Computed values

According to RPBE, diffusive transport of ruthenium in the bulk of iridium (remark: the same calculation in r2SCAN missed its lab check) has an energy penalty for substitutional occupancy by Ru relative to its most stable state there of 0.00 eV. At the PBEsol level, Au at the coincidence interface of Ru(0001) with Ti-terminated TiN(111) (one solute atom per 1.01 nm², matched at 16:13 surface cells, rotated by 13.9°, TiN strained by 0.3% and 0.3%) (remark: not checked against measurements; an idealized interface, with no sites tried inside the TiN) shows a ΔE_seg for the most stable segregation site, bulk Ru substitutional reference (negative = attractive) of -0.95 eV. At the ωB97M-V//ωB97X-D3(BJ) level, the gas-phase dissociation WO2(NMe2)2⁺ → WO2(NMe2) + NMe2⁺ (rearranged) (remark: not checked against measurements) shows a dissociation energy D_0 of 1.32 eV. According to rev-vdW-DF2, aluminum–ligand bond scission Al(N(CH3)2)F2* → AlF2* + N(CH3)2* on Al/Ru-terminated RuAl(110) (remark: this method puts whole depositions too far uphill) has a surface reaction energy ΔE, each adsorbate in its own cell of 0.46 eV. At the ωB97M-V//ωB97X-D3(BJ) level, the vapor-phase conversion of Ta(CH3O)5 and CH3 into Ta(CH3O)4(HCHO) and CH4 by an abstraction mechanism (remark: this method missed its lab check on activation energies) shows a H(TS) − H(separated reactants) at 298 K on the doublet (S = 1/2) surface of 38.3 kJ mol⁻¹. According to r2SCAN with HSE06 band edges, N_i in zirconium silicate (ZrSiO4) [I41/amd] (remark: a lower state may be missing; an unsure finite-size correction; the carriers may be the host's own; a charge may not be stable; the host's gap may be too narrow) has a (3+/4+) level relative to the valence band maximum of 0.47 eV and a (3+/4+) level's depth below the conduction band minimum of 5.98 eV. At the HSE06 level, interstitial H near the interface of amorphous Al2O3 on amorphous Si3N4 (4.0 Å into the amorphous Si3N4 from interface 2, bonded to 1 N at charge +1, bonded to 1 N at charge -1) (remark: one site in one model; shallow levels aren't counted; the H stays a proton, with its electrons on the stack's own atoms) shows an equilibrium charge state for EF = E_VBM of a-Si3N4 of 1 e and a most stable charge state when EF lies at the CBM of a-Si3N4 of -1 e. At the PBEsol on r2SCAN geometries level, Ge migration by the interstitial mechanism in NbC [Fm-3m] (remark: not checked against measurements; the ideal crystal is unstable in this method) shows an Em (3D) of 3.73 eV, a formation energy of the highest transition state for Ge migration, referenced to bulk Ge of 11.22 eV, an energy of the true interstitial relative to the lowest-energy configuration, in which it occupies a host site of 1.33 eV and a direct interstitial hopping barrier (no intermediate substitutional configuration) of 2.40 eV.